{"compound": "oxygen vacancy near the a-La2O3/a-SiO2 interface", "system": "at a depth of 6.1 Å in amorphous La2O3 from interface 1, 4-fold coordinated by La", "method": "HISS", "remark": "one site in one model; includes a wider rearrangement of the stack; not converged with the cell's size; the same calculation in HSE06 missed its lab check", "spacing of the (q/q−1) and (q+1/q) charge transition levels, U_eff = ε(q/q−1) − ε(q+1/q), at q = 0 [eV]": 0.04}
{"compound": "bare C54-TiSi2(001)", "system": "S atom (bonded to C, and to Si and Ti of the surface) of intact adsorbed COS, coverage 0.64 per nm²", "method": "r2SCAN ΔSCF on r2SCAN+rVV10 geometries", "remark": "not checked against measurements; the thin slab distorts; the surface is metastable, as it has a lower form; partly dissociated, with a bond stretched by over 18%", "S 2p3/2 binding energy shift relative to S bonded to C in gas-phase COS (work function of the adsorbate-free surface added) [eV]": -4.71, "S 2p3/2 BE shift, initial-state part (adsorbate-free surface WF added, reference: S bonded to C in gas-phase COS) [eV]": -0.74, "electronic relaxation part of the work-function-corrected sulfur 2p3/2 XPS shift vs. S attached to C in COS vapour (Φ of the adsorbate-free surface added) [eV]": -3.97}
{"compound": "SiH3CH3(ads) → CH3(ads) + SiH3(ads) on CoSi(100) (Co/Si termination, Co precoverage 20.5 nm⁻²)", "system": "1.17 nm² surface supercell", "method": "optB88-vdW//rev-vdW-DF2", "remark": "not checked against measurements; a pose with a barely broken bond is lower; an adsorbed state may be short-lived; it may split as it lands", "ΔEr (each adsorbed species calculated separately) [eV]": -0.34}
{"compound": "additional zinc atom in the amorphous Zn2SiO4 matrix", "system": "in the 0 charge state, mean over the most stable site of each cell", "method": "DD-PBE0 on r2SCAN geometries", "remark": "not checked against measurements; a learned potential made the glass", "dissolution energy with respect to a free Zn atom [eV]": -0.53}
{"compound": "initially bare Pd(111), after adsorbing 5.1 Cl per nm²", "system": "removal of one surface atom as PdCl2(g), 0.79 nm² cell", "method": "rev-vdW-DF2//r2SCAN+rVV10", "remark": "not checked against measurements; an upper bound; its electronic state is in doubt; r2SCAN+rVV10's magnetism here may be an artefact", "ΔE_removal at the most favorable site found, with any ligands drawn from the surface [eV]": 5.26}
{"compound": "amorphous indium tin oxide (In:Sn = 1:1 in atomic ratio) with interstitial hydrogen", "method": "DFT (r2SCAN)", "remark": "a learned potential made the glass; probably too shallow; leaves out levels buried in the valence band", "site-to-site standard deviation of the filled Kohn-Sham H level, q = -1 [eV]": 0.25}
{"compound": "reaction AlCpCl* → Al(Cp)* + Cl* on Al-terminated Ni2Al3(10-11)", "method": "RPBE//rev-vdW-DF2", "remark": "the saddle has no imaginary mode on a rigid slab; the saddle is mainly another motion than the bond's breaking; the top lies below the separated reactants or products", "reaction barrier measured from the adsorbed reactant [eV]": -0.18}
{"compound": "gaseous ZnEt2", "system": "name: diethylzinc (DEZ)", "method": "G0W0@ωB97X-D3(BJ)//ωB97X-D3(BJ)", "remark": "not checked against measurements", "EB of occupied level 2 (numbered from the HOMO, degenerate levels grouped) [eV]": 10.7, "EB of occupied level 3 (numbered from the HOMO, degenerate levels grouped) [eV]": 12.1, "EB of occupied level 4 (numbered from the HOMO, degenerate levels grouped) [eV]": 12.2, "EB of occupied level 5 (numbered from the HOMO, degenerate levels grouped) [eV]": 12.5, "EB of occupied level 6 (numbered from the HOMO, degenerate levels grouped) [eV]": 12.7, "EB of occupied level 7 (numbered from the HOMO, degenerate levels grouped) [eV]": 14.2}